First-principles data

Crystal & Case & Method & Remark & Result \\
\hline
amorphous oxide of In and Zn in the atomic ratio 1:5 & O atom (bonded to 2 In and 2 Zn; to 2 In and 1 Zn without the defect; 3.45 Å from the defect) at interstitial H (charge -1; as a hydroxyl; nearest metals Zn at 2.5 Å, Zn at 2.5 Å, Zn at 2.5 Å, Zn at 2.6 Å and Zn at 3.1 Å) & HSE06 on r2SCAN geometries & such values missed their lab check; a learned potential made the glass; it may ionize in a larger cell; metals trap two of the electrons, and in HSE06 such forms are almost never as stable as charge +1 & ¹⁷O quadrupolar coupling constant C_Q 3.24 MHz \\
amorphous InGaZnO_x (In/Ga/Zn molar ratio 1/3/6) & O atom (bonded to 1 In and 2 Zn; to 1 In, 1 Ga and 2 Zn without the defect; 2.79 Å from the defect) at interstitial H (charge -1; as a hydroxyl; nearest metals Zn at 2.3 Å, Zn at 2.4 Å, Ga at 2.6 Å, Zn at 2.6 Å and In at 3.0 Å) & DFT (r2SCAN) & such values missed their lab check; a learned potential made the glass; metals trap two of the electrons, and in HSE06 such forms are almost never as stable as charge +1; includes a lasting rearrangement of the glass & ¹⁷O quadrupolar coupling constant C_Q -3.68 MHz; electric field gradient asymmetry parameter 0.80 \\
amorphous oxide of Ga and Zn in the atomic ratio 2:1 & O atom (bonded to 3 Ga and 1 Zn; 2.62 Å from the defect) (the lower in coupling of 2 such) at an O vacancy holding two H (charge 0; as two H on metals; the missing O was bonded to 2 Ga and 1 Zn; nearest metals Ga at 1.7 Å, Ga at 1.9 Å, Zn at 2.0 Å, Zn at 3.0 Å and Ga at 3.1 Å) & HSE06 on r2SCAN geometries & such values missed their lab check; a learned potential made the glass & ¹⁷O quadrupolar coupling constant C_Q -3.36 MHz \\
amorphous oxide of In and Ga in the atomic ratio 1:2 & O atom (bonded to 2 In and 1 Ga at 1.82 to 2.20 Å), defect-free, melt-quenched sample 7 & DFT (r2SCAN) & such values missed their lab check; a learned potential made the glass & ¹⁷O quadrupolar coupling constant C_Q 5.60 MHz; electric field gradient asymmetry parameter 0.86 \\
Ga$_2$O$_3$ (amorphous) & O atom (of a hydroxyl; neighbours Ga at 1.87 Å (which has 4 O), Ga at 1.96 Å (5 O); H at 0.986 Å; 0.99 Å from the defect) at interstitial H (charge -1; as a hydroxyl; nearest metals Ga at 2.5 Å, Ga at 2.5 Å, Ga at 2.7 Å, Ga at 2.9 Å and Ga at 3.1 Å) & DFT (r2SCAN) & such values missed their lab check; a learned potential made the glass; metals trap two of the electrons & ¹⁷O quadrupolar coupling constant C_Q 8.02 MHz; electric field gradient asymmetry parameter 0.40 \\
amorphous Ga-Zn oxide (Ga:Zn = 1:2) & O atom (bonded to 1 Ga and 3 Zn; 3.09 Å from the defect) at an O vacancy holding two H (charge +2; as one H on metal and a hydroxyl; the missing O was bonded to 4 Zn; nearest metals Zn at 1.8 Å, Zn at 1.9 Å, Zn at 2.1 Å, Zn at 2.4 Å and Zn at 3.4 Å) & LAK on r2SCAN geometries & such values missed their lab check; a learned potential made the glass & ¹⁷O quadrupolar coupling constant C_Q 2.04 MHz \\
amorphous InGaZnO_x (In/Ga/Zn molar ratio 4/1/1) & O atom (bonded to 4 In; 2.74 Å from the defect) at an O vacancy with one H 3.5 Å away (charge -1; as H on metal; the missing O was bonded to 2 In and 1 Ga; the metals nearest to the vacant site are In at 1.7 Å, In at 1.8 Å, In at 2.1 Å, In at 3.0 Å and In at 3.6 Å) & HSE06 on r2SCAN geometries & such values missed their lab check; a learned potential made the glass; it may ionize in a larger cell; metals trap two of the electrons, and in HSE06 such forms are almost never as stable as charge +1 & ¹⁷O quadrupolar coupling constant C_Q 3.37 MHz \\
amorphous oxide of Ga and Zn in the atomic ratio 1:1 & O atom (bonded to 2 Ga and 1 Zn; 2.89 Å from the defect) at interstitial H (charge +1; as a hydroxyl; nearest metals Ga at 2.4 Å, Ga at 2.5 Å, Ga at 2.6 Å, Zn at 2.9 Å and Zn at 3.1 Å) & LAK on r2SCAN geometries & such values missed their lab check; a learned potential made the glass; includes a lasting rearrangement of the glass & ¹⁷O quadrupolar coupling constant C_Q 5.33 MHz \\
InGaZnO$_4$ (amorphous) & O atom (bonded to 1 In, 1 Ga and 1 Zn; 2.80 Å from the defect) at an O vacancy with one H 4.0 Å away (charge -1; as H on metal; the missing O was bonded to 1 In, 1 Ga and 1 Zn; the metals nearest to the vacant site are Ga at 1.4 Å, In at 1.7 Å, Zn at 2.2 Å, Zn at 3.3 Å and In at 3.5 Å) & DFT (r2SCAN) & such values missed their lab check; a learned potential made the glass; metals trap two of the electrons, and in HSE06 such forms are almost never as stable as charge +1 & ¹⁷O quadrupolar coupling constant C_Q 4.83 MHz; electric field gradient asymmetry parameter 0.72 \\
amorphous InGaZnO_x (In/Ga/Zn molar ratio 2/1/3) & O atom (bonded to 1 In, 1 Ga and 2 Zn; 3.94 Å from the defect) at interstitial H (charge +1; as a hydroxyl; nearest metals In at 2.4 Å, Zn at 2.4 Å, Zn at 2.5 Å, Zn at 2.6 Å and Zn at 2.7 Å) & HSE06 on r2SCAN geometries & such values missed their lab check; a learned potential made the glass & ¹⁷O quadrupolar coupling constant C_Q 1.24 MHz \\
amorphous InGaZnO_x (In/Ga/Zn molar ratio 3/1/1) & O atom (bonded to 2 In, 1 Ga and 1 Zn; 2.74 Å from the defect) at interstitial H (charge -1; as a hydroxyl; nearest metals Ga at 2.5 Å, In at 2.6 Å, In at 2.7 Å, Zn at 2.8 Å and In at 2.8 Å) & DFT (r2SCAN) & such values missed their lab check; a learned potential made the glass; it may ionize in a larger cell; metals trap two of the electrons, and in HSE06 such forms are almost never as stable as charge +1 & ¹⁷O quadrupolar coupling constant C_Q -2.31 MHz; electric field gradient asymmetry parameter 0.84 \\
amorphous oxide of In and Zn in the atomic ratio 5:1 & O atom (bonded to 3 In; to 4 In without the defect; 3.80 Å from the defect) at an O vacancy holding two H (charge +2; as one H on metal and a hydroxyl; the missing O was bonded to 3 In; nearest metals In at 2.0 Å, In at 2.3 Å, In at 2.7 Å, Zn at 2.8 Å and In at 3.5 Å) & HSE06 on r2SCAN geometries & such values missed their lab check; a learned potential made the glass & ¹⁷O quadrupolar coupling constant C_Q 2.85 MHz \\
amorphous oxide of In and Ga in the atomic ratio 1:1 & O atom (bonded to 1 In and 2 Ga; 3.42 Å from the defect) at an O vacancy (charge 0; the missing O was bonded to 1 In and 2 Ga; nearest metals Ga at 1.5 Å, In at 1.6 Å, Ga at 2.6 Å, Ga at 3.3 Å and In at 3.4 Å) & HSE06 on r2SCAN geometries & such values missed their lab check; a learned potential made the glass & ¹⁷O quadrupolar coupling constant C_Q 2.94 MHz \\
amorphous In-Ga-Zn oxide (In:Ga:Zn = 1:4:1) & O atom (bonded to 3 Ga at 1.90 to 1.95 Å), defect-free, quenched sample 7 & DFT (r2SCAN) & such values missed their lab check; a learned potential made the glass & ¹⁷O quadrupolar coupling constant C_Q 6.08 MHz; electric field gradient asymmetry parameter 0.62 \\
amorphous In-Ga-Zn oxide (In:Ga:Zn = 5:1:6) & O atom (bonded to 2 In and 2 Zn; 2.76 Å from the defect) at interstitial H (charge -1; as a hydroxyl; nearest metals Zn at 2.2 Å, Zn at 2.4 Å, In at 2.5 Å, Zn at 2.7 Å and In at 2.7 Å) & HSE06 on r2SCAN geometries & such values missed their lab check; a learned potential made the glass; it may ionize in a larger cell; metals trap two of the electrons, and in HSE06 such forms are almost never as stable as charge +1 & ¹⁷O quadrupolar coupling constant C_Q 4.60 MHz \\
amorphous In-Ga oxide (In:Ga = 2:1) & O atom (bonded to 3 In and 1 Ga at 1.90 to 2.65 Å), defect-free, quenched sample 8 & HSE06 on r2SCAN geometries & such values missed their lab check; a learned potential made the glass; the sign means little, as η is near 1 & ¹⁷O quadrupolar coupling constant C_Q 2.49 MHz \\